According to r²SCAN, VAsO$_4$ in P2$_1$/c, monoclinic has a magnitude of the As quadrupole coupling constant of 64.7 MHz and a highest nuclear quadrupole resonance frequency of arsenic of 35.7 MHz.

According to r²SCAN, Li$_2$SrSnS$_4$ in I$\bar{4}$2m, tetragonal has a magnitude of the S quadrupole coupling constant of 21.7 MHz and a highest nuclear quadrupole resonance frequency of sulfur of 10.9 MHz.

At the r²SCAN level, LaRuPN in P4/nmm shows a magnitude of the N quadrupole coupling constant of 0.518 MHz and a highest nuclear quadrupole resonance frequency of nitrogen of 0.388 MHz.

According to r2SCAN+rVV10, C$_{14}$H$_{18}$Cl$_2$N$_2$Pt in P2$_1$/c, monoclinic has a magnitude of the Cl quadrupole coupling constant of 41.8 MHz and a highest nuclear quadrupole resonance frequency of chlorine of 20.9 MHz.

According to r²SCAN, BaCu$_3$Zn$_2$ in Cmcm, orthorhombic has a magnitude of the Zn quadrupole coupling constant of 6.57 MHz and a highest nuclear quadrupole resonance frequency of zinc of 1.82 MHz.

According to r²SCAN, Ba$_2$SrCa$_9$ in P4/mmm, tetragonal has a magnitude of the Sr quadrupole coupling constant of 2.31 MHz and a highest nuclear quadrupole resonance frequency of strontium of 0.386 MHz.

At the r²SCAN level, BaPtIn$_2$Sn in I4mm, tetragonal shows a magnitude of the In quadrupole coupling constant of 268 MHz, a highest nuclear quadrupole resonance frequency of indium of 44.0 MHz, an electric field gradient V$_{zz}$ at Sn of -3.39 ×10²¹ V/m² and a Sn-site field-gradient asymmetry parameter of 0.00.

According to r²SCAN, Hf$_2$CoCuGe$_2$ in P3m1, trigonal has a magnitude of the Cu quadrupole coupling constant of 6.67 MHz and a highest nuclear quadrupole resonance frequency of copper of 3.34 MHz.

According to r2SCAN+rVV10, Ca$_5$MgN in Immm, orthorhombic has a magnitude of the N quadrupole coupling constant of 0.504 MHz and a highest nuclear quadrupole resonance frequency of nitrogen of 0.442 MHz.

According to r2SCAN+rVV10, KCrP$_2$Se$_7$ in C2, monoclinic has a magnitude of the Cr quadrupole coupling constant of 2.99 MHz, a highest nuclear quadrupole resonance frequency of chromium of 1.52 MHz, an electric field gradient V$_{zz}$ at P of 2.56 ×10²¹ V/m² and a P-site field-gradient asymmetry parameter of 0.19.

At the r2SCAN+U+rVV10 level, K$_2$Cu(C$_2$O$_4$)$_2$·4H$_2$O in P2$_1$/c, monoclinic shows a magnitude of the Cu quadrupole coupling constant of 53.1 MHz and a highest nuclear quadrupole resonance frequency of copper of 27.1 MHz.

According to r²SCAN, Rh$_2$GeSb in Pmn2$_1$, orthorhombic has a magnitude of the Sb quadrupole coupling constant of 166 MHz and a highest nuclear quadrupole resonance frequency of antimony of 46.4 MHz.